r2SCAN+D3(BJ) run on triclinic HgTlF6 (space group P-1), nanosheet, number of layers: 1 (remark: doubtful: the average over energy may be far from the value at the Fermi level itself, and can even change the other way) finished: DOS within ~0.2 eV of EF = 0.563 states/eV per atom
TM run on cubic YPo (001) surface (space group Fm-3m), 9.4 Å thin film finished: DOS within ~0.2 eV of EF = 0.562 states/eV per atom
PBEsol run on Hf2Au3 (space group P4/nmm) finished: DOS within ~0.2 eV of EF = 0.356 states/eV per atom
PBEsol run on MgLaPt4Al2 (space group R-3m), (11-20) surface, 6.4 Å film finished: DOS within ~0.2 eV of EF = 0.544 states/eV per atom